DFT results

Gold at an interstitial site in α-quartz O<sub>2</sub>Si (P3<sub>2</sub>21, No. 154) (spin-polarized, total moment 0 μB at charge state +1 and 1 μB at charge state 0) was studied in DD-r2SCAN + one-dimensional multiphonon theory with HSE06 coupling (remark: one charge is never the lowest (negative U); from an extrapolated curve; near or past the s-wave limit, so it only shows fast capture; such values missed their lab check badly, and real capture can be far faster), where its direct non-radiative multiphonon capture cross-section for electrons at 300 K, defect initially in charge state +1 equals 7.7e-16 cm². Within DFT-r2SCAN, a Ga atom (bonded to 4 O; 3.71 Å from the defect) at an O vacancy holding one H (charge -1; as H on metal; the missing O was bonded to 2 Ga and 1 Zn; nearest metals Zn at 1.5 Å, Ga at 1.7 Å, Ga at 2.1 Å, In at 3.3 Å and In at 3.8 Å) in low-density a-InGaZnO<sub>4</sub> (ρ = 5.24 g/cm³) (remark: such values missed their lab check; a learned potential made the glass; metals trap two of the electrons, and in HSE06 such forms are almost never as stable as charge +1) is found to have a ⁷¹Ga C_Q of -12.8 MHz and a quadrupolar asymmetry of 0.50. wurtzite Al<sub>0.67</sub>Sc<sub>0.33</sub>N containing 16.7 at.% lanthanum relative to total cations ((0001)-oriented film at +2% biaxial strain, single Al<sub>24</sub>Sc<sub>16</sub>La<sub>8</sub>N<sub>48</sub> special quasirandom structure) was studied in r2SCAN+rVV10 (remark: not checked against measurements), where its low-frequency dielectric constant for E ⊥ c, clamped cell equals 13.54 and its ε<sub>∥</sub>(0) for E ∥ c at fixed strain equals 17.77. Within HSE06-D3(BJ)//r2SCAN+rVV10, the etch step (*Si)2(*SiH)SiH + F2(g) → (*Si)2(*SiH)SiF + HF(g) (F2 replacing H) on mono-H-terminated Si(100)-(2×1) (one H bonded to each dimer atom) (simulation cell with a 1.18 nm² cross-section parallel to the surface) (remark: not checked against measurements) is found to have a reaction energy from the separated reactants to the separated products of -6.67 eV, a reaction energy to the adsorbed products, referenced to the separated reactants, excluding desorption of -6.99 eV and an E<sub>des</sub>(product) of 0.33 eV. Within r2SCAN+rVV10, the reaction Hf* + HCOOH(g) → Hf(HCOO)* + H* (on O) at a top Hf atom (originally bonded to 6 O) on adsorbate-free m-HfO<sub>2</sub>(-111) (simulation cell with a 1.31 nm² cross-section parallel to the surface) (remark: not checked against measurements) is found to have a reaction energy for uptake of the ligand of -2.95 eV. SiCl<sub>2</sub>I(ads) → SiCl<sub>2</sub>(ads) + I(ads) on Si-terminated PtSi(011) (axes b < a < c) was studied in RPBE//rev-vdW-DF2 (remark: not checked against measurements), where its reaction energy relative to isolated adsorbed species, without coadsorbate interactions equals -0.25 eV. P-site-doped InP (F-43m) with 7.3×10²⁰ Se atoms per cm³ (3.7% of that sublattice) (r2SCAN+rVV10-optimized lattice of the undoped material, ordered uncharged dopants) was studied in DFT-r2SCAN (remark: the same calculation in HSE06 missed its lab check), where its change in optical m* on switching on spin-orbit coupling for the pristine host in the rigid-band approximation (RBA) at the same n-type carrier density equals 1 %. Within transition-state theory on rev-vdW-DF2//r2SCAN+rVV10, MoCl5 adsorbed on a full inhibitor layer of butanoic acid (bound by nPrCOOH → C4H7O* + O* + ½ H2; 3.9 per nm²) on clean Mo(110) (surface cell area 1.54 nm², p = 10 Pa) (remark: not checked against measurements; the adsorbed precursor is ionized, so this holds only at about one per cell; with estimated vibrations) is found to have a log10 of the equilibrium fractional coverage of the molecular (non-dissociated) precursor state at 400 °C, ignoring its reactions of -6.3. A Hf atom (bonded to 4 N, and to 2 Ir of the surface) of intact adsorbed Hf(NMe2)4 on bare Ir(111) (coverage 0.98 per nm²) was studied in r2SCAN+rVV10, where its shortest Hf–N bond equals 2.05 Å, its longest Hf–N bond equals 2.34 Å, its hafnium–iridium bond distance to the surface equals 2.85 Å and its height above the topmost non-hydrogen atom of the adsorbate-free surface equals 2.5 Å. Within ωB97M-V/SMD//B3LYP-D4 with no outer waters, the aqueous [Sb(NH<sub>2</sub>OH)(OH)<sub>3</sub>] complex (seesaw, singlet, ligand bound by 1 amine N, protonated at O on N; ligand, in any protonation state: hydroxylamine) is found to have a WBI of the Sb–N bond to the ligand's amino group of 0.23, a minimum Sb–OH Wiberg bond order of 0.62 and a highest Wiberg bond index (WBI) between Sb and a hydroxide ligand of 0.69. the gas-phase dissociative electron attachment e⁻ + MoO2Me → Mo(O)Me⁻ + O was studied in r2SCAN-D4//ωB97X-D3(BJ) (remark: not checked against measurements; a ground state's spin is unsure), where its thermochemical onset at 0 K equals 5.89 eV. Within RPBE + transition-state theory with r2SCAN vibrations, NiSi (Pnma, No. 62) (Ni excess of 0.2 at.%) (remark: the same calculation in r2SCAN missed its lab check on diffusion in compounds; a lower path may exist) is found to have a local Arrhenius slope −k<sub>B</sub> ∂ln D/∂(1/T) at 300 °C for net-transport, non-tracer D of whole formula units along c of 2.24 eV, a log10 of the mass-transport (not tracer) diffusion coefficient of whole formula units in cm²/s at 100 °C along the c axis of -30.6, a log10 of the mass-transport (not tracer) diffusion coefficient of whole formula units in cm²/s at 300 °C along the c axis of -20.0 and a log10 of the mass-transport (not tracer) diffusion coefficient of whole formula units in cm²/s at 400 °C along the c axis of -17.1. Within RPBE ΔSCF on r2SCAN+rVV10 geometries, a surface Al atom (bonded to 6 Ni and 3 Al, and to F of the adsorbate; 0.1 Å above the adsorbate-free surface's top heavy atom) beside reacted WF6 (split into F5W (on Al and Ni) and F (on Al)) on NiAl(110) (clean surface) (surface coverage 1.08 nm⁻²) (remark: its lab check passed, but had no case like this; other products may be lower) is found to have an E<sub>B</sub>(Al 2p3/2) − E<sub>B</sub>(substrate Al 2p3/2) of 0.49 eV. Within LAK on r2SCAN geometries, an In atom (bonded to 5 O; 3.08 Å from the defect) at interstitial H (charge -1; as a hydroxyl; nearest metals In at 2.6 Å, In at 2.7 Å, In at 2.7 Å, Zn at 2.8 Å and Ga at 2.9 Å) in amorphous In-Ga-Zn oxide (In:Ga:Zn = 5:1:6) (remark: such values missed their lab check, which had only other elements; a learned potential made the glass; metals trap two of the electrons, and in HSE06 such forms are almost never as stable as charge +1; includes a lasting rearrangement of the glass) is found to have a ¹¹⁵In quadrupolar coupling constant C_Q of 287 MHz. Adsorbed atomic H on the (111) surface of Cu (Fm-3m) (unreconstructed, with the B step (close-packed, with a triangular microfacet), on the vicinal (332) surface with terraces 11.7 Å wide, one H per 7.6 Å of step, with H in the terrace's middle, in an fcc hollow, bonded to 3 Cu of the terrace) was studied in DFT-PBEsol, where its Δz above the unrelaxed top layer of the terrace equals 0.92 Å and its minimum H-Cu distance equals 1.71 Å. Within LAK on r2SCAN geometries, an O atom (bonded to 1 Ga and 3 Zn; to 1 In and 3 Zn without the defect; 1.70 Å from the defect) at an O vacancy (charge 0; the missing O was bonded to 1 In, 1 Ga and 2 Zn; nearest metals Zn at 1.7 Å, In at 1.7 Å, Ga at 2.0 Å, Zn at 2.4 Å and Zn at 3.5 Å) in amorphous In-Ga-Zn-O (In:Ga:Zn = 2:1:3) (remark: such values missed their lab check; a learned potential made the glass; it may ionize in a larger cell; includes a lasting rearrangement of the glass) is found to have a ¹⁷O NMR quadrupolar coupling parameter C_Q of -1.42 MHz. Within DFT-PBEsol, polar orthorhombic (Pca21) HfO2 with Gd on 12.5% of the cation sites and compensating vacancies on 3.12% of the O sites ((001) film at 0% biaxial strain, one quasi-random Hf28Gd4O62 cell) (remark: not checked against measurements) is found to have a mean static dielectric constant at fixed strain of 23.4, a static dielectric constant normal to the film at fixed strain of 25.8, a direction-averaged optical permittivity of 5.00, an ε<sub>aa</sub>(0) at fixed strain, a being the long axis of 20.5, an ε<sub>b</sub> at fixed strain (static) of 24.0 and an ε<sub>cc</sub>(0) at fixed strain, c being the polar axis of 25.8. perovskite BaZrO3 ((001) film at -1% biaxial strain, space group I4/mcm) was studied in DFT-PBEsol (remark: not checked against measurements), where its lowest Γ-point optical phonon frequency (20-atom cell, no LO-TO splitting) equals 62 cm^-1 and its highest zone-centre optical phonon frequency in the 20-atom cell without LO-TO splitting equals 796 cm^-1. An O atom (bonded to 3 Ga at 1.87 to 1.93 Å) (the higher in coupling of 2 such) in glassy Ga<sub>2</sub>O<sub>3</sub> (quenched structure 1, no defects) was studied in LAK on r2SCAN geometries (remark: such values missed their lab check; a learned potential made the glass), where its ¹⁷O NMR quadrupolar coupling parameter C_Q equals 6.32 MHz. The reaction Ba* + 2 F* + Sn(acac)2(g) → Ba vacancy + BaF(acac)(g) + SnF(acac)(g) at a top Ba atom (originally bonded to 7 F) on BaF<sub>2</sub>(111) surface (simulation cell with a 1.48 nm² cross-section parallel to the surface) was studied in r2SCAN+rVV10 (remark: this method missed its lab check on which materials etch), where its overall reaction energy per removed atom equals 5.50 eV. Within HSE06 on r2SCAN geometries, an In atom (bonded to 5 O; 3.85 Å from the defect) at interstitial H (charge -1; as H on metal; nearest metals In at 1.8 Å, In at 2.1 Å, Zn at 2.6 Å, Ga at 3.1 Å and In at 3.2 Å) in amorphous In-Ga-Zn oxide (In:Ga:Zn = 3:1:2) (remark: such values missed their lab check, which had only other elements; a learned potential made the glass; usually not the lowest form at this charge) is found to have a ¹¹⁵In quadrupolar coupling constant C_Q of -357 MHz. Within transition-state theory on RPBE with r2SCAN+rVV10's prefactor, a single Al adatom on Al(111) under 1.5% of biaxial tension (remark: not checked against measurements; only a scale, as the barrier is under 3 kT) is found to have a rate constant k<sub>hop</sub>(25 °C) per path, easiest direction of 7.6e+11 s⁻¹, a rate constant k<sub>hop</sub>(100 °C) per path, easiest direction of 1e+12 s⁻¹, a rate constant k<sub>hop</sub>(250 °C) per path, easiest direction of 1.5e+12 s⁻¹ and a rate constant k<sub>hop</sub>(400 °C) per path, easiest direction of 1.8e+12 s⁻¹. the gas-phase silylation Co(acac)2 + SiH4 → Co(SiH3)(acac) + Hacac (Hacac: acetylacetone (enol), acac: acetylacetonate) was studied in ωB97M-V//ωB97X-D3(BJ) (remark: not checked against measurements), where its ΔH of reaction at 298 K equals 175.6 kJ mol⁻¹, its reaction free energy ΔG at 100 °C and 1 bar equals 151.4 kJ mol⁻¹, its reaction free energy ΔG at 200 °C and 1 bar equals 144.7 kJ mol⁻¹, its reaction free energy ΔG at 300 °C and 1 bar equals 138.1 kJ mol⁻¹ and its reaction free energy ΔG at 400 °C and 1 bar equals 131.4 kJ mol⁻¹. the gas-phase reaction Si(NEtMe)4 + HF → SiF(NEtMe)3 + HNEtMe was studied in r2SCAN-D4//PBE0-D3(BJ) (remark: not checked against measurements), where its enthalpy change of the reaction at 298 K equals -98.9 kJ mol⁻¹. A Ga atom (with a share of the trapped electrons; neighbours O at 1.82, 1.84 and 1.90 Å; nearest metal In at 2.90 Å; 1.59 Å from the defect) at an O vacancy (charge 0; the missing O was bonded to 2 In and 1 Ga; nearest metals Ga at 1.6 Å, In at 1.8 Å, In at 1.9 Å, In at 3.1 Å and Ga at 3.3 Å) in amorphous In-Ga-Zn oxide (In:Ga:Zn = 4:2:3) was studied in LAK on r2SCAN geometries (remark: such values missed their lab check; a learned potential made the glass), where its ⁷¹Ga C_Q equals 14.3 MHz and its quadrupolar asymmetry equals 0.50. Within transition-state theory on rev-vdW-DF2 with r2SCAN+rVV10's prefactor, an isolated Rh atom on W(110) with a (2×1) O superstructure (1/2 ML, triply coordinated hollow sites) (remark: the same calculation in r2SCAN+rVV10 missed its lab check on barriers; the adatom is metastable, as it's lower once it enters or rearranges the surface) is found to have a rate constant k<sub>hop</sub>(25 °C) per path, easiest direction of 0.00033 s⁻¹, a rate constant k<sub>hop</sub>(100 °C) per path, easiest direction of 0.53 s⁻¹, a rate constant k<sub>hop</sub>(250 °C) per path, easiest direction of 2300 s⁻¹ and a rate constant k<sub>hop</sub>(400 °C) per path, easiest direction of 240000 s⁻¹. Within rev-vdW-DF2, Os_W defect in a free-standing 2H-WS<sub>2</sub> monolayer (remark: a lower bound, as the guest's own compounds aren't counted; not checked against measurements) is found to have an uncharged-defect formation energy (W-rich, μ_Os from bulk hcp Os) of 3.28 eV and an uncharged-defect formation energy (S-rich, μ_Os from bulk hcp Os) of 0.79 eV. An In atom (neighbours O at 2.05, 2.07, 2.10, 2.10 and 2.34 Å; nearest metal Ga at 3.12 Å; 5.44 Å from the defect) at an O vacancy (charge +1; the missing O was bonded to 3 In and 1 Zn; nearest metals Zn at 1.9 Å, In at 2.0 Å, In at 2.4 Å, In at 2.7 Å and Zn at 3.5 Å) in amorphous In-Ga-Zn-O (In:Ga:Zn = 2:1:1) was studied in DFT-r2SCAN (remark: a learned potential made the glass; this form is never the stable one in HSE06), where its local s spin magnetization inside the PAW sphere equals 0.002 electrons, its p-orbital spin population in the atom's PAW sphere equals 0.001 electrons and its local d spin magnetization in the PAW sphere equals 0.000 electrons. a vacuum-separated Hf<sub>0.5</sub>Zr<sub>0.5</sub>O<sub>2</sub> (100) slab containing 6 cation planes and constructed from the non-centrosymmetric orthorhombic structure (space group Pca2_1) (polar axis [001], Hf planes alternating with Zr planes, NH-for-O substitution at a coverage of 2 per 26 Å² on each surface) was studied in HSE06 on r2SCAN+rVV10 geometries (remark: not checked against measurements; sensitive to the arrangement of H; the k-mesh can miss a band edge), where its ionisation potential at the positive polar surface equals 5.79 eV, its IP on the negative side of the polarization equals 5.97 eV, its EA (positive polar face) equals 1.71 eV, its P− surface electron affinity equals 1.89 eV and its computed band gap E<sub>g</sub> (counting any surface states) equals 4.08 eV. loss of one H atom from adsorbed CH<sub>3</sub>CH(CH<sub>2</sub>)CH<sub>3</sub> to the surface, forming CH<sub>3</sub>C(CH<sub>2</sub>)CH<sub>3</sub>* and H*, on Al-terminated Al<sub>3</sub>Ti(110) was studied in rev-vdW-DF2 (remark: this method missed its lab check), where its forward barrier E<sub>a</sub>,fwd, referenced to the adsorbed reactant equals 1.00 eV. zinc- and tantalum-codoped wurtzite GaN, with 4.17% and 2.08% of cation sites occupied, respectively (no applied stress, one SQS realization with cell contents Ga<sub>45</sub>Zn<sub>2</sub>TaN<sub>48</sub>) was studied in r2SCAN+rVV10, where its effective coordination of Ga atoms equals 4.0, its mean interatomic distance from Ga to its bonded neighbors equals 1.944 Å, its effective coordination of Zn atoms equals 4.0, its mean interatomic distance from Zn to its bonded neighbors equals 2.019 Å, its effective coordination of Ta atoms equals 4.0 and its mean interatomic distance from Ta to its bonded neighbors equals 1.945 Å. the gas-phase dissociation MgMe(OH)⁺ → Mg(OH)⁺ + CH3 was studied in ωB97M-V//ωB97X-D3(BJ) (remark: not checked against measurements), where its dissociation energy D_0 equals 1.13 eV.